We ran r²SCAN on Ga2TeSe4 (I4/m) and found that its CBM effective mass is 0.26 mₑ.
We ran rev-vdW-DF2 on BTe (Fmm2) (strained +1.12% in shear between [010] and [100]) (remark: doubtful) and found that its CBM effective mass is 0.30 mₑ.
When Mo2S2SeTe (P3m1) (-1% biaxial strain in the (0001) plane) is calculated with DFT-LDA, the CBM effective mass is 0.56 mₑ.
When Ga2Al3As4Sb (Imm2) is calculated with TASK (remark: doubtful), the CBM effective mass is 0.21 mₑ.
We ran HSE on AgInCdSiSe₄ (I4̄) and found that its CBM effective mass is 0.40 mₑ.
We ran GGA-PBEsol on Zn₁₀SeSTe₈ (C222) and found that its CBM effective mass is 0.09 mₑ.
We ran MS-PBEl on SrLiBi (P-6m2) and found that its CBM effective mass is 0.55 mₑ.
We ran HSE06+D3(BJ) on urea phase IV (CH₄N₂O) (under 0.5 GPa) (remark: doubtful: it relaxed to a cell whose proportions differ from the given one's by over 8%) and found that its CBM effective mass is 1.02 mₑ.
When Cu2CdSiS2Se2 (C2) (+0.75% shear strain between [100] and [010]) is calculated with r²SCAN+D4+SOC, the CBM effective mass is 0.16 mₑ.
We ran GGA-PBEsol on yttrium gold copper oxide (YAu₂Cu₃O₆) (C2/m) and found that its CBM effective mass is 1.51 mₑ.
We ran mBJ on gold gallium sulfide (AuGaS₂) (P4₂/m) and found that its CBM effective mass is 1.51 mₑ.
We ran r²SCAN on Cs2CuBrCl6 (I4/mmm) and found that its CBM effective mass is 0.41 mₑ.
We ran WC on K₂TiBr₄I₂ (C2/m) (remark: doubtful) and found that its CBM effective mass is 1.99 mₑ.
When C12H12N2S2 (P-1) (at 3 GPa) is calculated with HSE12s, the CBM effective mass is 0.95 mₑ.
When H₆InGaN₂F₆ (Cm) (+1% isotropic strain within the (001) plane) is calculated with r²SCAN, the CBM effective mass is 0.55 mₑ.
When PtN₂O₂ (R3̄m) is calculated with TASK (remark: doubtful), the CBM effective mass is 4.34 mₑ.